Calculated properties

We ran DFT (PBEsol) on LaAgOSe [P4/nmm] and found that its me* is 0.24 m₀. We ran TASK on In4GaAl3Sb8 [I-4m2] and found that its me* is 0.07 m₀. We ran DFT (PBEsol) on IrRhP₂S₂ [P2₁] and found that its me* is 0.78 m₀. When CaMg₂P₂O₈ [R3̄] is calculated with r2SCAN+D4, the me* is 0.44 m₀. When RbAuSeO₂ [C2/c] is calculated with r2SCAN+D3(BJ)-ATM, the me* is 0.63 m₀. When LuAuO₂ [P6₃/mmc] is calculated with DFT (PBEsol), the me* is 0.61 m₀. When NaInF₂Cl₂ [P4/mmm] is calculated with DFT (PBEsol), the me* is 0.35 m₀. We ran r2SCAN+D4 on AgMg₂AlS₄ [I4̄2m] and found that its me* is 0.26 m₀. When SrSnS3 [C2/m] is calculated with DFT (PBEsol), the me* is 0.76 m₀. When RbKAuP [P2₁/m] is calculated with hybrid DFT (HSE06), the me* is 0.32 m₀. When InGa₄P₂As₃ [R3m] is calculated with DFT (r2SCAN), the me* is 0.07 m₀. We ran PBEsol+D3 on CsGeAs [P3m1] (remark: doubtful: the gap is so narrow that the bands may be inverted) and found that its me* is 0.18 m₀.